atomic O adsorbed on Co/Si-terminated CoSi(100) precovered with 3.4 CO per nm², 1.17 nm² cell by rev-vdW-DF2 → smallest bond length between O of the adsorbate and Si of the surface 1.64 Å, smallest bond length between O of the adsorbate and Co of the surface 1.88 Å
O2 adsorbed on Si-terminated Mo3Si(110) precovered with 17.0 O per nm², 1.35 nm² cell by rev-vdW-DF2 (remark: the surface itself rearranges; the layer rearranges into a lower form than its reference; an adsorbed state may be short-lived; it may split as it lands; the layer has a lower arrangement that the search missed; the search may have missed a lower arrangement of the layer; may include a further rebuilding of the surface) → smallest bond length between O of the adsorbate and Si of the surface 1.64 Å, intramolecular O–O bond length of the adsorbed species 1.58 Å